Simulation summary

[rev-vdW-DF2] the reaction Mo(CH2CHCHCH2)(CH2CHCCH2)* → Mo(CH2CHCHCH2)* + CH2CHCCH2* on Mo(110): Mo-C distance in the transition state (breaking bond) = 2.54 Å, magnitude of the transition state's imaginary frequency (rigid slab) = 224 cm-1, net Bader charge on the adsorbate in the transition state = -2.17 e, zero-point correction to the forward barrier = -0.03 eV